Simulation summary

At the r2SCAN+rVV10 level, a Ni atom (bonded to 4 C, and to 3 Ru of the surface) of intact adsorbed NiCp2 on Ru(0001)-p(2×2)-O (θ = 1/4, hcp sites) (θ = 0.99 nm⁻²) (remark: partly dissociated, with a bond stretched by over 18%) shows a length of the shortest nickel–carbon bond of 2.11 Å, a maximum Ni–C bond length of 2.32 Å, a minimum Ni–Ru bond distance to the substrate of 2.44 Å, a maximum bond length r_max(Ni–Ru_surf) of 2.60 Å and a height along the surface normal, measured from the adsorbate-free slab's topmost heavy atom of 0.9 Å.